Simulation summary

| Compound | Symmetry | Case | Method | Remark | Result | expt. |
|---|---|---|---|---|---|---|
| AuIn2 | Fm-3m | - | DFT (LDA) | - | DOS near E_F (about ±0.2 eV) 0.344 states/eV per atom; average electron speed at the Fermi level 11.53 10⁵ m/s | - |
| AuCuSn2 | R-3 | (11-20) surface, 11.0 Å film | DFT-r2SCAN | - | DOS near E_F (about ±0.2 eV) 0.411 states/eV per atom | - |
| Ni3GeSi | P-6m2 | (11-20) facet, 5.7 Å film | DFT-r2SCAN | - | DOS near E_F (about ±0.2 eV) 0.543 states/eV per atom | - |
| Ti2Ge | - | (10-10) slab, about 12 Å thick, with W for the outermost Ti | mBEEF | - | DOS near E_F (about ±0.2 eV) 0.694 states/eV per atom | - |
| Au4Ag5In | C2/m | - | DFT-PBEsol | doubtful | DOS near E_F (about ±0.2 eV) 0.251 states/eV per atom | - |
| UPS | P4/nmm | - | TM | - | DOS near E_F (about ±0.2 eV) 1.397 states/eV per atom; spin polarization near E_F 76.32 %; maximum atom-resolved spin moment 2.032 μ_B | ordered moment = 1.6 μB (ZrSiS type, for U) |
| Ti5AlPb2 | I4/mcm | (101) facet, 6.9 Å film | WC | - | DOS near E_F (about ±0.2 eV) 1.315 states/eV per atom | - |
| IrCo2NiGa4 | R-3m | - | DFT-r2SCAN | - | DOS near E_F (about ±0.2 eV) 0.247 states/eV per atom; spin polarization near E_F 11.31 %; maximum atom-resolved spin moment 1.097 μ_B | - |
| Mg2La3In | P4/mmm | - | DFT-PBEsol | - | DOS near E_F (about ±0.2 eV) 1.143 states/eV per atom | - |
| SrAg2In5 | Immm | (100) surface, 11.0 Å film | DFT-r2SCAN | - | DOS near E_F (about ±0.2 eV) 0.473 states/eV per atom | - |
| LaCoPO | - | (100) slab, about 10 Å thick, with Y for the outermost La | DFT-PBEsol | doubtful | DOS near E_F (about ±0.2 eV) 0.295 states/eV per atom | - |
| K2MgCoH6 | P-3m1 | (11-20) facet, 5.7 Å film | DFT-PBEsol | - | DOS near E_F (about ±0.2 eV) 0.453 states/eV per atom | - |
| AlSb | Cm | - | DFT-HSE06 | doubtful | DOS near E_F (about ±0.2 eV) 0.250 states/eV per atom | - |
| ZrAl2Si | I4/mmm | - | MS-PBEl | - | DOS near E_F (about ±0.2 eV) 0.410 states/eV per atom; average electron speed at the Fermi level 5.270 10⁵ m/s | - |
| Ti3SiO | Cmcm | (110) facet, 9.0 Å film | DFT-PBEsol | - | DOS near E_F (about ±0.2 eV) 0.766 states/eV per atom | - |
| YZnNiGe2 | I-4m2 | - | DFT-PBEsol | - | DOS near E_F (about ±0.2 eV) 0.224 states/eV per atom; Voigt–Reuss–Hill shear modulus 56.72 GPa; Hill Young's modulus E_H 145.9 GPa; c11 185.5 GPa; c12 64.55 GPa; c13 81.46 GPa | - |